monoclinic GeSSe$_{2}$Sn (P2$_{1}$, #4) by r2SCAN+rVV10 => electron band mass 0.60 m_0
monoclinic AlGa$_{3}$O$_{4}$ (C2, #5) by GGA-PBEsol => electron band mass 0.32 m_0
monoclinic HgMg$_{2}$Te$_{4}$Zn (Pm, #6) by AM05 => electron band mass 0.11 m_0
triclinic As$_{2}$Co$_{2}$CuO$_{8}$ (P$\bar{1}$, #2) by r²SCAN => electron band mass 2.65 m_0
tetragonal Na$_{2}$O$_{4}$RbSb (I$\bar{4}$2m, #121) by HSE => electron band mass 0.45 m_0
orthorhombic CdCl$_{2}$SSn (Cmcm, #63), sheet, 1 layer by DFT-LDA => electron band mass 0.58 m_0
rhombohedral Br$_{2}$CY$_{2}$ (R$\bar{3}$m, #166), sheet, 2 layers by r2SCAN+D3(BJ)-ATM => electron band mass 0.37 m_0
orthorhombic LaO$_{6}$Sc$_{2}$Y (Pmn2$_{1}$, #31) by r2SCAN+D3(BJ)-ATM => electron band mass 1.82 m_0
monoclinic As$_{2}$In$_{2}$ORb$_{2}$ (C2/m, #12) by vdW-DF3-opt2 => electron band mass 0.13 m_0
LiH2N (C2/c), sheet, 3 layers by r2SCAN+D3(BJ) => electron band mass 0.57 m_0
orthorhombic O$_{6}$Ta$_{2}$Zn (Imm2, #44) by HISS (remark: doubtful) => electron band mass 0.83 m_0
rhombohedral BaO$_{9}$Pb$_{2}$Sc$_{4}$ (R$\bar{3}$m, #166) by DFT-LDA => electron band mass 0.36 m_0
monoclinic Ga$_{2}$MnO$_{4}$ (C2/m, #12) by r2SCAN+rVV10 (remark: not the ground state) => electron band mass 0.29 m_0
rhombohedral Ba$_{3}$MoO$_{9}$W (R3c, #161) by GAM => electron band mass 3.84 m_0
trigonal Cl$_{6}$CsInZn (P312, #149) by GGA-PBEsol => electron band mass 0.70 m_0
MgNi3F8 (R-3m) by r2SCAN+rVV10 (remark: doubtful) => electron band mass 4.93 m_0
Cu2HfSe2S (P21/m) by GGA-PBEsol (remark: doubtful: the gap is so narrow that the bands may be inverted) => electron band mass 0.87 m_0
Sb2TeSe4 (C2/m) by rev-vdW-DF2 => electron band mass 0.18 m_0
orthorhombic Fr$_{2}$Se$_{3}$ (Cmc2$_{1}$, #36) by TASK => electron band mass 0.67 m_0
monoclinic Pt$_{2}$S$_{10}$Sn$_{3}$ (C2/m, #12), sheet, 1 layer by HISS (remark: doubtful) => electron band mass 0.57 m_0
tetragonal AgK$_{2}$Li$_{3}$O$_{8}$V$_{2}$ (P$\bar{4}$, #81) by PBEsol+U => electron band mass 1.44 m_0
monoclinic Cu$_{2}$HfSe$_{3}$ (C2/m, #12) by r²SCAN => electron band mass 0.80 m_0
BaMgY2O5 (Immm) by vdW-DF-cx => electron band mass 0.70 m_0
orthorhombic Ga$_{2}$MnO$_{8}$W (Cmmm, #65) by EV93 => electron band mass 0.51 m_0
monoclinic CsK$_{2}$Pt$_{2}$RbTe$_{4}$ (C2, #5) by SOGGA11 (remark: doubtful) => electron band mass 0.55 m_0
Ge5Si (P21) by GGA-PBEsol => electron band mass 0.11 m_0
orthorhombic SeSi (Cmc2$_{1}$, #36), sheet, 3 layers by HISS => electron band mass 0.27 m_0
orthorhombic BeHg$_{2}$Te$_{3}$ (Cmc2$_{1}$, #36) by GAM => electron band mass 0.05 m_0
tetragonal BaBi$_{2}$Mg$_{2}$ (I4/mmm, #139) by HISS => electron band mass 0.23 m_0
TaNb3Sn2O12 (P1) by r2SCAN+D3(BJ) (remark: doubtful) => electron band mass 1.78 m_0
monoclinic Br$_{2}$O$_{2}$Pb$_{4}$S (C2/m, #12) by rVV10 => electron band mass 0.25 m_0
trigonal Cd$_{2}$Pb$_{4}$Se$_{5}$Te (P$\bar{3}$m1, #164) by TASK => electron band mass 0.20 m_0